First-principles data

Task: estimate the DFT (LDA) result for tetragonal ordered Mg0.5Zn0.5O [No. 141] (remark: doubtful: it includes the strain energy of another functional's geometry).
Answer: energy of formation -2.4 eV/atom